## VN(110)/Pca2_1-Hf0.5Zr0.5O2(001)/VN(110) heterostructure under short-circuit boundary conditions, 8 cation planes thick, ordered alloy, rock-salt VN strained to fit the film, single domain, polarization counted from cubic fluorite
PBEsol with a finer k-mesh on r2SCAN+rVV10 geometries results
remark: the same calculation in r2SCAN+rVV10 missed its lab check; the electrode is strained by up to 6.4%; an electrode reconstructed; an interface reacted; includes any change in the interface's bonding
change in the electron barrier on polarization switching (pointing away from the electrode minus toward it): 0.10 eV

## ferroelectric Pca2_1 Hf0.5Zr0.5O2(001) film sandwiched between Ti-terminated TiN(111) electrodes under short-circuit conditions, 8 cation planes thick, ordered alloy, rock-salt TiN strained to fit the film, abrupt single-domain model, polarization counted from cubic fluorite, with Pt in place of the metal of the electrode's first plane at its top interface, at the bottom electrode
TASK on r2SCAN+rVV10 geometries results
remark: the same calculation in r2SCAN+rVV10 missed its lab check; an electrode reconstructed; includes any change in the interface's bonding
change in the electron barrier on polarization switching (pointing away from the electrode minus toward it): 0.66 eV

## Ta(001)/Pca2_1-Hf0.5Zr0.5O2(001)/Ta(001) junction in short circuit, 8 cation monolayers, no alloy disorder, single-domain state, abrupt contacts to bcc Ta strained onto the film, P defined relative to centrosymmetric cubic fluorite
TASK on r2SCAN+rVV10 geometries results
remark: the same calculation in r2SCAN+rVV10 missed its lab check; includes any change in the interface's bonding
change in the electron barrier on polarization switching (pointing away from the electrode minus toward it): 0.35 eV

## (111)-oriented polar orthorhombic HfO2 (space group Pca2_1) between short-circuited (0001)-oriented cobalt electrodes, t = 6 cation layers, hcp Co strained to film, monodomain, abrupt interfaces, P = 0 for cubic fluorite
LDA on r2SCAN+rVV10 geometries results
remark: the same calculation in r2SCAN+rVV10 missed its lab check; an electrode reconstructed; includes any change in the interface's bonding
change in the electron barrier on polarization switching (pointing away from the electrode minus toward it): -0.08 eV